Task: estimate the r2SCAN on PBEsol geometries result for randomly distributed Sn_Al substitutional defects in Al [Fm-3m, No. 225] (concentration of 5.8 per 100 host sites).
Answer: density of states at the Fermi level 0.39 states/(eV atom)

Q: What does r2SCAN on PBEsol geometries give for amorphous solid Ir60Ta15N25 (quenched from the melt) (remark: its elements have begun to separate, so it may depend on the cell's size; a learned potential made the glass)?
A: The N(EF) is 0.62 states/(eV atom).

Q: What does LDA on PBEsol geometries give for randomly distributed Ru_Cu substitutional defects in Al2Cu [I4/mcm, No. 140] (defect-to-lattice-site ratio 11.9:100, corresponding to 36% of the copper positions)?
A: The density of states at the Fermi level is 0.43 states/(eV atom).

Task: estimate the r2SCAN on PBEsol geometries result for amorphous LaSi2 (melt-quenched) (remark: a learned potential made the glass).
Answer: N(EF) 0.40 states/(eV atom) and excess energy over the I41/amd crystal 0.247 eV atom⁻¹

Q: What does RPBE on rescaled r2SCAN geometries give for a suspended (110)-oriented film, 0.83 nm in thickness, of HfSi2 [Cmcm, No. 63] (14-layer slab, Si-terminated on both sides, outermost Si–Si interlayer spacing 0.38 Å before relaxation)?
A: The density of states at the Fermi level is 0.346 states/(eV atom).

Task: estimate the RPBE on rescaled r2SCAN geometries result for a free-standing 0.59 nm thick (001) film of TaAs [I41md] (4 atomic layers, unlike faces with the top one Ta-terminated, with 8.4 H atoms/nm² adsorbed in an ordered layer on the top face) (remark: functionals differ widely on its moments).
Answer: electronic density of states D(EF) per atom of the conducting material 0.794 states/(eV atom)

Task: estimate the PBEsol + non-self-consistent spin-orbit coupling on rescaled r2SCAN geometries result for an isolated [110] wire in vacuum, 1.46 nm in diameter, of Al2Pt [Fm-3m, No. 225] (modeled as a periodic Al27Pt14 cell of 41 atoms).
Answer: density of states at the Fermi level 0.317 states/(eV atom)

Task: estimate the PBEsol on rescaled r2SCAN geometries result for a suspended (110)-oriented film, 0.85 nm in thickness, of AlOs [Pm-3m, No. 221] (4-atomic-layer-thick film).
Answer: density of states at the Fermi level 0.823 states/(eV atom)

Q: What does DFT (r2SCAN) give for an isolated [110] wire in vacuum, 0.96 nm in diameter, of ZrAl3 [I4/mmm, No. 139] (D0₂₃-type, 24 atoms per period along the axis, Al18Zr6) (remark: magnetic here, unlike the bulk, perhaps spuriously; functionals differ widely on its moments; another spin state competes)?
A: The density of states at the Fermi level is 0.479 states/(eV atom).

Q: What does PBEsol on rescaled r2SCAN geometries give for an isolated [100] wire in vacuum, 1.58 nm in diameter, of TiAl3 [I4/mmm, No. 139] (Al3Ti-type (D022), 48 atoms per axial period, composition Al36Ti12) (remark: functionals differ widely on its moments)?
A: The density of states at the Fermi level is 0.677 states/(eV atom).

Q: What does DFT (PBEsol) give for F randomly substituted for Ru in tetragonal Ru2Al3 [No. 139] (6.0 per 100 lattice sites, or 15% of the Ru sites) (remark: many defects may have changed form on relaxing; not fully relaxed)?
A: The density of states at the Fermi level is 0.28 states/(eV atom).

Task: estimate the RPBE on rescaled r2SCAN geometries result for a suspended (10-10)-oriented film, 1.78 nm in thickness, of Ti [P63/mmc, No. 194] (14-atomic-layer slab, Ti-terminated on both sides with an unrelaxed first interlayer spacing of 0.85 Å) (remark: functionals differ widely on its moments).
Answer: density of states at the Fermi level 1.12 states/(eV atom)

Q: What does PBEsol on rescaled r2SCAN geometries give for a free-standing 0.94 nm diameter [100] nanowire of Cu3Al [Pmmn] (with the a axis shorter than b, 24 atoms per repeat, as Al6Cu18)?
A: The density of states at the Fermi level is 0.323 states/(eV atom).

Q: What does LDA on PBEsol geometries give for random vacancies on the Si sublattice of Co2Si [Pnma, No. 62] (19% of Si sites or 6.2 defects per 100 total sites, initial magnetic moments parallel) (remark: any ferromagnetism of this host is weak, and may not be real; not fully relaxed)?
A: The density of states at the Fermi level is 1.2 states/(eV atom).

Task: estimate the DFT (r2SCAN) result for a free-standing 3.09 nm thick (100) film of OsSi [Pm-3m] (21 atomic layers, both faces Si-terminated) (remark: magnetic here, unlike the bulk, perhaps spuriously; functionals differ widely on its moments; another spin state competes).
Answer: density of states at the Fermi level 0.220 states/(eV atom)

Q: What does PBEsol on rescaled r2SCAN geometries give for a suspended (110)-oriented film, 1.14 nm in thickness, of Cu [Fm-3m, No. 225] (9-atomic-layer slab, ordered H adsorption on the top side at a coverage of 5.5 × 10¹⁴ atoms/cm²)?
A: The electronic density of states D(EF) per atom of the conducting material is 0.332 states/(eV atom).